Compound & Space group & System & Method & Result \\
\hline
HgGaAlSiAs₄ & I4̄, tetragonal & temperature: 300, grain: 50 & Boltzmann equation in r2SCAN+rVV10 & directionally averaged lattice thermal conductivity κ_L at room temperature from the r2SCAN phonon BTE 6.95 W/(m·K); lattice thermal conductivity along the least conductive direction at room temperature (BTE, r2SCAN) 6.53 W/(m·K); lattice thermal conductivity anisotropy ratio κ_max/κ_min at room temperature (BTE, r2SCAN) 1.10; average relative linewidth ⟨Γ/ω⟩ at room temperature from the r2SCAN phonon Boltzmann equation 0.86 %; wave-like tunneling fraction of the lattice thermal conductivity at room temperature from the Boltzmann transport equation with r2SCAN 1.01 %; direction-averaged lattice thermal conductivity κ_L for 50 nm grains at room temperature from dispersion-corrected r2SCAN 2.7 W/(m·K) \\
CuSF & P1̄, triclinic & - & r2SCAN & imaginary part of the interband dielectric function averaged over 800–2500 nm 16.7; mean absorption cross section per unit volume of a small sphere in water at wavelengths from 700 to 1350 nm 18.8 μm² per μm³; mean absorption cross section per unit volume of a small sphere in water at wavelengths from 400 to 700 nm 25.4 μm² per μm³ \\
Na5Mn2GaF12 & P-1 & (1-10) surface & r2SCAN+U & surface formation energy 0.50 J/m^2 \\
ZrSn₃O₈ & Pmmm, orthorhombic & temperature: 300 & r2SCAN & largest principal value of the r2SCAN BTE lattice thermal conductivity tensor at room temperature 42.04 W/(m·K); isotope-pure κ_ph at room temperature, averaged over directions (BTE, r2SCAN) 33.02 W/(m·K); four-phonon contribution to the total scattering rate of heat-carrying phonons at room temperature (BTE, r2SCAN) 4.0 %; r2SCAN BTE mean free path Λ_50 at 50% thermal conductivity accumulation at room temperature 69.1 nm; aa component of the lattice thermal conductivity tensor at room temperature (BTE with r2SCAN force constants) 27.22 W/(m·K); κ_L along b at room temperature (r2SCAN, phonon BTE) 26.32 W/(m·K) \\